Simulation summary

With DFT-r2SCAN, we obtain for Sc2Ir12B7 (P-6) a second-order elastic constant C11 of 380 GPa, a second-order elastic constant C12 of 328 GPa, a second-order elastic constant C13 of 212 GPa, a second-order elastic constant C33 of 360 GPa and a second-order elastic constant C44 of 145 GPa.
Calculations on Y4CuGa3 (P4/mmm) with DFT-r2SCAN yield a second-order elastic constant C11 of 130 GPa, a second-order elastic constant C12 of 28.3 GPa, a second-order elastic constant C13 of 55.5 GPa, a second-order elastic constant C33 of 108 GPa, a second-order elastic constant C44 of 53.6 GPa and a second-order elastic constant C66 of 28.6 GPa.